DFT results

Q: What does HSE06 on r2SCAN geometries give for a Ga atom (bonded to 4 O; 3.78 Å from the defect) at an O vacancy holding one H (charge -1; as H on metal; the missing O was bonded to 2 Ga and 1 Zn; nearest metals Ga at 1.7 Å, Ga at 1.8 Å, Zn at 3.1 Å, Zn at 3.3 Å and In at 3.4 Å) in amorphous InGaZnO4 of low density (5.24 g/cm³) (remark: such values missed their lab check; a learned potential made the glass; metals trap two of the electrons, and in HSE06 such forms are almost never as stable as charge +1)?
A: The ⁷¹Ga quadrupole coupling constant (C_Q) is -14.6 MHz.

Q: What does HSE06 on r2SCAN geometries give for a Ga atom (bonded to 6 O; to 5 O without the defect; 1.68 Å from the defect) at an O vacancy (charge +2; the missing O was bonded to 3 Ga; nearest metals Ga at 1.7 Å, Ga at 2.0 Å, Ga at 2.0 Å, Ga at 3.0 Å and Ga at 3.5 Å) in Ga2O3 (amorphous) (remark: such values missed their lab check; a learned potential made the glass; includes a lasting rearrangement of the glass)?
A: The ⁷¹Ga quadrupole coupling constant (C_Q) is -26.7 MHz.